formula, case, functional, remark, electronic energy of the product complex relative to the separated reactants [kJ/mol]
aqueous-phase reaction of the F⁻ ion with the hydrogen-terminated Si10 cage that cleaves the SiHF-Si bond at an edge site representing the (100) surface, "3 additional explicit H₂O, etchant at 1 mol L⁻¹, associative reaction path", ωB97M-V/SMD//B3LYP-D4, this method missed its lab check, -154.5
the aqueous cleavage of the Si-N bond of Si(NH2)2-NH in the ring Si(NH2)2NH(SiH2NH)2 (a cluster model of silicon nitride) by acid hydrolysis with H3O⁺, "3 further explicit waters, etchant at 1 mol/L, associative path", ωB97M-V/SMD//B3LYP-D4, this method missed its lab check, -202.1
hydrolytic Si–N scission by the acid H3O⁺(aq) in a Si(OH)3-NHSiH3 cluster representing silicon nitride, "3 additional explicit H₂O, etchant at 1 mol L⁻¹, associative reaction path", ωB97M-V/SMD//B3LYP-D4, this method missed its lab check, -105.8
"aqueous cleavage of the In-O bond of In(OH)2(H2O)-OZn(OH)(H2O)2 (a cluster model of an oxide of In, Ga, Zn or Sn, such as IGZO or ITO) by HCl", "3 additional explicit water molecules, 1 M preassociated etchant, incoming ligand binds to the metal first", ωB97M-V/SMD//B3LYP-D4, "this method missed its lab check; includes the metal's uptake of water; the metal may hold too few waters; forms with a further bridge, which can be much lower, were left out", -127.4
hydrolytic Si–N scission by the acid H3O⁺(aq) in a Si(NH2)2F-N(SiH3)2 cluster representing silicon nitride, "3 additional explicit H₂O, etchant at 1 mol L⁻¹, associative reaction path", ωB97M-V/SMD//B3LYP-D4, this method missed its lab check, -184.5
aqueous-phase Ge–O bond scission by HF + H3O⁺ in the GeO2 model cluster GeCl(OH)2-OGeH3, "reactants plus 3 explicit H2O, preformed etchant complex conc. 1 M, associative mechanism", ωB97M-V/SMD//B3LYP-D4, this method missed its lab check, -54.5
aqueous etch step in which HF breaks the Si-N bond of Si(NH2)2-NH in silicon nitride modeled as the ring cluster Si(NH2)2NH(SiH2NH), "3 additional explicit H₂O, etchant at 1 mol L⁻¹, associative reaction path", ωB97M-V/SMD//B3LYP-D4, this method missed its lab check, -225.8